First-principles data

Q: What does DFT-HSE06 give for Ag on Ge's site in rutile GeO2 (P42/mnm) (charge 0, spin 1/2, about D2h symmetry, nucleus: Ge with 6 O at 1.86 to 1.92 Å, 2.92 Å from the atom with the most spin, mean of 2 alike) (remark: the isotropic part lacks core polarization)?
A: The germanium-73 hyperfine tensor eigenvalue closest to zero is 2.06 MHz, the principal HFCC A(⁷³Ge), intermediate in magnitude is 2.23 MHz and the principal ⁷³Ge HFCC of greatest magnitude is 2.23 MHz.